intermetallic CaYIr2Ga (C2, no. 5), neutral Va_Ga, 35-atom simulation cell by DFT-HSE06 => near-Fermi-level density of states (DOS, window half-width ≈ 0.4 eV) 0.324 states/eV per atom
Zr5N5O2 (C2/m, no. 12), neutral Va_Zr (next to 4 N and 2 O), 36-atom simulation cell by BLYP (remark: doubtful: the average over energy may be far from the value at the Fermi level itself, and can even change the other way) => near-Fermi-level density of states (DOS, window half-width ≈ 0.4 eV) 0.155 states/eV per atom
intermetallic GdFe2 (Fd-3m, no. 227), neutral Fe_Gd, 24-atom simulation cell by DFT-r2SCAN => near-Fermi-level density of states (DOS, window half-width ≈ 0.4 eV) 0.803 states/eV per atom, spin polarization ratio near the Fermi energy -56.56 %, cell spin magnetic moment 85.43 μB, largest on-site spin moment 6.510 μB
Zr2BTe (P63/mmc, no. 194) by r2SCAN+SOC => near-Fermi-level density of states (DOS, window half-width ≈ 0.4 eV) 0.417 states/eV per atom